Task: estimate the revTPSS result for TiZnAl2 (P4/mmm).
Answer: magnetic moment 0.00 μB per atom